r2SCAN energies of spin-polarised determinants run on NV⁻ center in 3C-SiC with one side and two back Sn atoms under (+2, +2, −1)% strain finished: singlet–triplet gap (ES − ET) = 0.10 eV